DFT results

TiO₂:N,F (α-PbO₂ type, 1 N_O + 1 F_O per 8 f.u.), energetically preferred among sampled configurations, mechanically free by HSE06 on r2SCAN+rVV10 geometries (remark: the same calculation in r2SCAN+rVV10 missed its lab check; these methods wrongly put other TiO2 phases below rutile; the α-PbO2-type cell's phonons weren't tested) -> total energy referenced to the rutile polymorph 8.2 meV per formula unit
tungsten- and nitrogen-doped TiO₂ of the α-PbO₂ type (1 W in place of titanium and 2 N in place of oxygen in 8 formula units), energetically preferred among sampled configurations, mechanically free by HSE06 on r2SCAN+rVV10 geometries (remark: the same calculation in r2SCAN+rVV10 missed its lab check; these methods wrongly put other TiO2 phases below rutile; the α-PbO2-type cell's phonons weren't tested) -> total energy referenced to the rutile polymorph 5.2 meV per formula unit
anatase TiO₂ co-doped with 1 Al and 1 V on Ti sites per 16 formula units, energetically preferred among sampled configurations, mechanically free by HSE06 on r2SCAN+rVV10 geometries (remark: the same calculation in r2SCAN+rVV10 missed its lab check; these methods wrongly put other TiO2 phases below rutile) -> total energy referenced to the rutile polymorph -64.0 meV per formula unit
α-PbO2-type TiO2 with 2 Ga for Ti and 2 Cl for O in 8 formula units, lowest arrangement found, stress-free by HSE06 on r2SCAN+rVV10 geometries (remark: the same calculation in r2SCAN+rVV10 missed its lab check; the α-PbO2-type cell is partly reconstructed; these methods wrongly put other TiO2 phases below rutile; the α-PbO2-type cell's phonons weren't tested) -> total energy referenced to the rutile polymorph 37.8 meV per formula unit
scandium- and fluorine-doped TiO₂ of the α-PbO₂ type (2 Sc in place of titanium and 2 F in place of oxygen in 8 formula units), energetically preferred among sampled configurations, mechanically free by DFT (LDA) (remark: the same calculation in r2SCAN+rVV10 missed its lab check; these methods wrongly put other TiO2 phases below rutile; the α-PbO2-type cell's phonons weren't tested) -> total energy referenced to the rutile polymorph -34.4 meV per formula unit
baddeleyite-type TiO2 with 2 Hf for Ti in 8 formula units, 1 SQS cell, stress = 0 by HSE06 on r2SCAN+rVV10 geometries (remark: not checked against measurements; these methods wrongly put other TiO2 phases below rutile; the baddeleyite-type cell's phonons weren't tested) -> total energy referenced to the rutile polymorph 85.5 meV per formula unit
anatase TiO₂ co-doped with 1 Sc and 1 Ta on Ti sites per 8 formula units, energetically preferred among sampled configurations, mechanically free by DFT (LDA) (remark: the same calculation in r2SCAN+rVV10 missed its lab check; these methods wrongly put other TiO2 phases below rutile) -> total energy referenced to the rutile polymorph -34.8 meV per formula unit
anatase-phase TiO₂ with 1 N substituted for O and 1 H inserted interstitially in a cell of 8 formula units, energetically preferred among sampled configurations, mechanically free by DFT-PBEsol (remark: the same calculation in r2SCAN+rVV10 missed its lab check; these methods wrongly put other TiO2 phases below rutile) -> total energy referenced to the rutile polymorph -68.5 meV per formula unit
brookite TiO2 with 4 Al for Ti and 2 O vacancies in 8 formula units, energetically preferred among sampled configurations, mechanically free by DFT-PBEsol (remark: the same calculation in r2SCAN+rVV10 missed its lab check; the rutile cell is probably only metastable; the brookite cell is partly reconstructed; these methods wrongly put other TiO2 phases below rutile; the brookite cell's phonons weren't tested) -> total energy referenced to the rutile polymorph -181.5 meV per formula unit
α-PbO2-type TiO2 with 2 In for Ti and 1 W for Ti in 8 formula units, lowest arrangement found, stress-free by DFT (LDA) (remark: the same calculation in r2SCAN+rVV10 missed its lab check; these methods wrongly put other TiO2 phases below rutile; the α-PbO2-type cell's phonons weren't tested) -> total energy referenced to the rutile polymorph -87.6 meV per formula unit
brookite TiO2 with 2 Ce for Ti in 8 formula units, one quasi-random cell, stress-free by HSE06 on r2SCAN+rVV10 geometries (remark: the same calculation in r2SCAN+rVV10 missed its lab check; the rutile cell is partly reconstructed; these methods wrongly put other TiO2 phases below rutile; the brookite cell's phonons weren't tested) -> total energy referenced to the rutile polymorph -73.7 meV per formula unit
8-formula-unit cell of α-PbO₂-phase TiO₂ containing 1 Y and 1 V in place of Ti atoms, energetically preferred among sampled configurations, mechanically free by DFT-PBEsol (remark: the same calculation in r2SCAN+rVV10 missed its lab check; functionals give different forms of the rutile cell; the α-PbO2-type cell is partly reconstructed; these methods wrongly put other TiO2 phases below rutile; the α-PbO2-type cell's phonons weren't tested) -> total energy referenced to the rutile polymorph -54.8 meV per formula unit
anatase TiO2 with 2 Al for Ti and 2 F for O in 8 formula units, lowest arrangement found, stress-free by DFT-PBEsol (remark: the same calculation in r2SCAN+rVV10 missed its lab check; these methods wrongly put other TiO2 phases below rutile) -> total energy referenced to the rutile polymorph 3.8 meV per formula unit
α-PbO₂-type (TiO₂)_8 cell with 1 Ti → Zr, at zero stress by DFT-PBEsol (remark: the same calculation in r2SCAN+rVV10 missed its lab check; these methods wrongly put other TiO2 phases below rutile; the α-PbO2-type cell's phonons weren't tested) -> total energy referenced to the rutile polymorph -39.1 meV per formula unit
anatase TiO₂ co-doped with 2 Ga and 1 W on Ti sites per 8 formula units, energetically preferred among sampled configurations, mechanically free by r2SCAN+rVV10 (remark: this method missed its lab check; these methods wrongly put other TiO2 phases below rutile) -> total energy referenced to the rutile polymorph 39.2 meV per formula unit
anatase cell of 12 TiO₂ units in which yttrium replaces 2 of the titanium atoms and 1 oxygen atom is missing, energetically preferred among sampled configurations, mechanically free by DFT-PBEsol (remark: the same calculation in r2SCAN+rVV10 missed its lab check; the rutile cell can't hold a distortion that may lower it; these methods wrongly put other TiO2 phases below rutile) -> total energy referenced to the rutile polymorph -65.4 meV per formula unit
anatase cell of 16 TiO₂ units in which yttrium replaces 2 of the titanium atoms and 1 oxygen atom is missing, energetically preferred among sampled configurations, mechanically free by DFT-PBEsol (remark: the same calculation in r2SCAN+rVV10 missed its lab check; the rutile cell is partly reconstructed; the rutile cell can't hold a distortion that may lower it; the anatase cell is probably only metastable; these methods wrongly put other TiO2 phases below rutile) -> total energy referenced to the rutile polymorph -46.9 meV per formula unit
brookite-phase TiO₂ with 1 barium substituted for titanium and 1 oxygen vacancy for every 8 formula units, energetically preferred among sampled configurations, mechanically free by r2SCAN+rVV10 (remark: this method missed its lab check; the rutile cell is partly reconstructed; the brookite cell is probably only metastable; the brookite cell is partly reconstructed; these methods wrongly put other TiO2 phases below rutile; the brookite cell's phonons weren't tested) -> total energy referenced to the rutile polymorph -46.6 meV per formula unit
anatase cell of 16 TiO₂ units in which bismuth replaces 2 of the titanium atoms and 1 oxygen atom is missing, energetically preferred among sampled configurations, mechanically free by HSE06 on r2SCAN+rVV10 geometries (remark: the same calculation in r2SCAN+rVV10 missed its lab check; the rutile cell can't hold a distortion that may lower it; the anatase cell is partly reconstructed; these methods wrongly put other TiO2 phases below rutile) -> total energy referenced to the rutile polymorph -96.4 meV per formula unit
8-formula-unit cell of α-PbO₂-phase TiO₂ containing 1 Sc and 1 V in place of Ti atoms, energetically preferred among sampled configurations, mechanically free by DFT-PBEsol (remark: the same calculation in r2SCAN+rVV10 missed its lab check; these methods wrongly put other TiO2 phases below rutile; the α-PbO2-type cell's phonons weren't tested) -> total energy referenced to the rutile polymorph -29.3 meV per formula unit
anatase TiO₂ co-doped with 1 Lu and 1 Ta on Ti sites per 8 formula units, energetically preferred among sampled configurations, mechanically free by DFT-PBEsol (remark: the same calculation in r2SCAN+rVV10 missed its lab check; these methods wrongly put other TiO2 phases below rutile) -> total energy referenced to the rutile polymorph -56.2 meV per formula unit
anatase cell of 8 TiO₂ units in which bismuth replaces 2 of the titanium atoms and 1 oxygen atom is missing, energetically preferred among sampled configurations, mechanically free by HSE06 on r2SCAN+rVV10 geometries (remark: the same calculation in r2SCAN+rVV10 missed its lab check; the anatase cell is probably only metastable; these methods wrongly put other TiO2 phases below rutile) -> total energy referenced to the rutile polymorph -159.0 meV per formula unit
α-PbO2-type TiO2 with 1 Gd for Ti and 1 Ta for Ti in 8 formula units, lowest arrangement found, stress-free by r2SCAN+rVV10 (remark: this method missed its lab check; the α-PbO2-type cell is partly reconstructed; these methods wrongly put other TiO2 phases below rutile; the α-PbO2-type cell's phonons weren't tested) -> total energy referenced to the rutile polymorph -119.2 meV per formula unit
α-PbO2-type TiO2 with 2 La for Ti and 1 W for Ti in 8 formula units, lowest arrangement found, stress-free by DFT (LDA) (remark: the same calculation in r2SCAN+rVV10 missed its lab check; the rutile cell is partly reconstructed; the α-PbO2-type cell is partly reconstructed; these methods wrongly put other TiO2 phases below rutile; the α-PbO2-type cell's phonons weren't tested) -> total energy referenced to the rutile polymorph -279.5 meV per formula unit